{"compound": "TaCoSi", "space_group": "Pnma", "method": "HSEsol", "density of states within about 0.4 eV of the Fermi level [states/eV per atom]": 0.213}
{"compound": "SnSi3CGe3", "space_group": "Pmm2", "system": "neutral C vacancy (VC), pure-element reservoirs, 32-atom supercell", "method": "HSE06", "remark": "doubtful: it includes the strain energy of another functional's geometry", "formation energy [eV]": 0.5}
{"compound": "Ir5RhAl6", "space_group": "Cmmm", "system": "neutral N interstitial defect (N_i), 36-atom host supercell", "method": "r2SCAN+SOC", "density of states within about 0.4 eV of the Fermi level [states/eV per atom]": 0.242}
{"compound": "Y3SnC", "space_group": "Pm-3m", "method": "PBEsol", "density of states within about 0.4 eV of the Fermi level [states/eV per atom]": 0.421}
{"compound": "Hf2ZrC3(110) surface", "space_group": "I4/mmm", "system": "d_slab = 6.9 Å", "method": "PBEsol", "surface energy [J/m2]": 1.9}
{"compound": "SrMnGe", "space_group": "P4/nmm", "method": "HSE06", "magnetic moment [μB/atom]": 1.3}
{"compound": "Ca2GaGeAs(010) surface", "space_group": "P2_1/m", "system": "d_slab = 8.3 Å", "method": "HSE06", "electron affinity [eV]": 3.5}
{"compound": "Ga5N2As3", "space_group": "C2", "system": "neutral Ga vacancy (VGa) (site 1 of 3), 30-atom host supercell", "method": "HSE06", "calculated widest gap near the Fermi level [eV]": 1.129, "calculated gap between filled and empty levels [eV]": 0.000}